First-principles data

harmonic transition-state theory on r2SCAN+rVV10//rev-vdW-DF2 run on CH3CH(CH3)OH* → CH3CH(CH3)O* + H* on Mo(110) precovered with 8.0 Cl/nm², in-plane cell area 1.12 nm² (remark: the same calculation in rev-vdW-DF2 missed its lab check on clean surfaces' barriers; any barrier to entering the layer is left out; may be too fast, as any rise to the separated fragments isn't counted) finished: log10 of the reactive sticking coefficient at 300 °C, neglecting site blocking by the layer = -4.9